DFT results

At the HSE12 level, the (110) surface of PbSe2 (Pa-3) (7.6 Å film) (remark: doubtful: it includes the strain energy of another functional's geometry) shows a surface energy of 0.3 J/m2. At the r2SCAN+D4 level, the (100) facet of Sr4BiBr5 (C2/m, #12) (9.2-Å-thick slab) shows a surface energy of 0.2 J/m2. At the DFT-r2SCAN level, the (110) facet of Pb3SnSe4 (P4/mmm, #123) (9.1-Å-thick slab) (remark: doubtful) shows a surface energy of 0.2 J/m2. At the DFT-PBEsol level, the (100) facet of CoMnS3 (P21/m, #11) (11.3-Å-thick slab) shows a surface energy of 0.8 J/m2. At the r2SCAN+SOC level, the (101) facet of V8Sn (I4/mmm, #139) (8.6-Å-thick slab) (remark: doubtful: it includes the strain energy of another functional's geometry) shows a surface energy of 2.4 J/m2. At the optB88-vdW level, the (10-10) facet of Pd6Ge2Sb (P-62m, #189) (18.5-Å-thick slab) (remark: doubtful: it includes the strain energy of another functional's geometry) shows a surface energy of 1.4 J/m2. According to DFT-PBEsol, the (010) facet of GdSi (Pnma, #62) (5.8-Å-thick slab) has a surface energy of 1.3 J/m2. At the MACE-MPA-0 (machine-learned potential) level, the (100) surface of Hf3CSb (Cmcm) (7.0 Å film) shows a surface energy of 1.9 J/m2. According to DFT-r2SCAN, the (001) facet of CaIr4Si2 (P42/mnm, #136) (3.8-Å-thick slab) has a surface energy of 2.1 J/m2. At the DFT-r2SCAN level, the (100) facet of YAu2Ga2 (P4/nmm, #129) (8.5-Å-thick slab) (remark: doubtful: the cells may differ in a second way, such as a distortion that only some of them made, so their differences needn't come from the stated change) shows a surface energy of 1.1 J/m2. At the DFT-r2SCAN level, the (10-10) facet of Ti2TaZn6 (P6/mmm, #191) (6.3-Å-thick slab) shows a surface energy of 1.8 J/m2. At the r2SCAN+SOC level, the (11-20) facet of MoRu7 (P-6m2, #187) (4.1-Å-thick slab) (remark: doubtful: it includes the strain energy of another functional's geometry) shows a surface energy of 3.1 J/m2. According to PET-OMat-S (machine-learned potential), the (11-20) facet of TaCrGaC (P-3m1, #164) (4.5-Å-thick slab) has a surface energy of 2.4 J/m2. At the MS-PBEl level, the (11-20) facet of KInSbH (R3m, #160) (6.8-Å-thick slab) (remark: doubtful: it includes the strain energy of another functional's geometry) shows a surface energy of 0.4 J/m2. According to DFT-HSE06, the (010) facet of Ba3SiI2 (Fddd, #70) (10.4-Å-thick slab) has a surface energy of 0.3 J/m2. According to r2SCAN+rVV10, the (100) facet of Li2AgAsS4 (I-42m, #121) (13.9-Å-thick slab) has a surface energy of 0.6 J/m2. According to DFT-HSE06, the (001) surface of La2Pd2Au3 (C2/m) (6.7 Å film) (remark: doubtful: it includes the strain energy of another functional's geometry) has a surface energy of 1.1 J/m2. According to DFT-PBEsol, the (10-10) surface of TiAl2 (P63/mmc) (4.4 Å film) has a surface energy of 1.6 J/m2. At the vdW-DF level, the (010) facet of Ba2ZnAl2 (Immm, #71) (10.3-Å-thick slab) (remark: doubtful: it includes the strain energy of another functional's geometry) shows a surface energy of 0.8 J/m2. At the DFT-PBEsol level, the (11-20) facet of Nb4AlC2P (P-6m2, #187) (6.4-Å-thick slab) shows a surface energy of 2.8 J/m2. At the DFT-PBEsol level, the (110) facet of Co2AlSi (Fm-3m, #225) (3.9-Å-thick slab) shows a surface energy of 2.0 J/m2. At the DFT-r2SCAN level, the (100) surface of InAlS2 (C2) (5.0 Å film) shows a surface energy of 0.1 J/m2. At the DFT-HSE06 level, the (010) surface of Mg2Cd3S4Se (Imm2) (8.2 Å film) shows a surface energy of 0.4 J/m2. According to DFT-PBEsol, the (110) facet of Co2Ni2GeSi3 (Fmm2, #42) (11.0-Å-thick slab) has a surface energy of 1.4 J/m2. According to DFT (LDA), the (001) facet of Zr3Zn2O (P4132, #213) (3.6-Å-thick slab) (remark: doubtful: it includes the strain energy of another functional's geometry) has a surface energy of 2.1 J/m2. According to DFT-PBEsol, the (110) facet of zinc blende ZnPo (6.7-Å-thick slab) has a surface energy of 0.3 J/m2. According to SG4, the (100) facet of W5Ag2 (C2/m, #12) (9.2-Å-thick slab) (remark: doubtful: it includes the strain energy of another functional's geometry) has a surface energy of 1.7 J/m2. According to N12, the (101) facet of La3Cu4P4O2 (I4/mmm, #139) (3.9-Å-thick slab) (remark: doubtful: it includes the strain energy of another functional's geometry) has a surface energy of 1.0 J/m2. At the DFT-PBEsol level, the (11-20) surface of RuRh2Pd (R-3m) (9.4 Å film) shows a surface energy of 2.8 J/m2. At the DFT-r2SCAN level, the (001) facet of NaMnSi2O6 (C2/c, #15) (10.4-Å-thick slab) shows a surface energy of 1.3 J/m2. At the DFT (LDA) level, the (100) facet of Ag8Ge (I4/mmm, #139) (8.6-Å-thick slab) (remark: doubtful: it includes the strain energy of another functional's geometry) shows a surface energy of 1.3 J/m2. At the DFT-HSE06 level, the (11-20) facet of IrRhNi2Al4 (R-3m, #166) (6.2-Å-thick slab) (remark: doubtful: it includes the strain energy of another functional's geometry) shows a surface energy of 1.7 J/m2.